Simulation summary

Si$_{\mathrm{P}}$ (4-fold site) in RbKAuP [Amm2, orthorhombic] (1-in-8 replacement) was studied in GGA-PBEsol, where its net spin moment of the cell equals 1 μB and its largest spin moment on one atom equals 0.159 μB.

The (010) surface of Al2MnWO8 [Cmmm] (9.7 Å film) was studied in r2SCAN+rVV10, where its electron affinity equals 6.3 eV.

Within r2SCAN meta-GGA, Y3Sc2 [C2/c] is found to have a shortest distance between two atoms of 3.355 Å.

A (001) slab of VNbO$_4$ [C2/m, monoclinic] (6.2 Å thick layer) was studied in PBEsol+SOC, where its density of states within about 0.2 eV of the Fermi level equals 0.502 states/eV per atom, its largest spin moment on one atom equals 1.787 μB and its largest orbital moment on one atom, in size equals 0.076 μB.

A (001) film of SrCuSn2 (about 9 Å thick, with Al for the outermost Sn) was studied in r2SCAN meta-GGA, where its density of states within about 0.2 eV of the Fermi level equals 0.436 states/eV per atom.

A sheet of PbO [Pnma] (4 layers) was studied in BEEF-vdW, where its hole mass (harmonic mean over directions) equals 2.432 m_e.

Cd$_{\mathrm{Mg}}$ (next to 3 In, 3 Ir, 4 Mg and 1 Ni) in Mg$_4$IrNiIn$_2$ [P-6m2, hexagonal] (1-in-16 replacement) was studied in DFT-LDA, where its density of states within about 0.4 eV of the Fermi level equals 0.460 states/eV per atom.

Within PBEsol+DMFT, Pd$_{\mathrm{Ni}}$ (site 2 of 2) in alpha-NiMoO$_4$ (1-in-4 replacement) is found to have a largest lasting moment of a d shell in the paramagnet of 1.849 μB and a largest instantaneous moment of a d shell of 1.898 μB.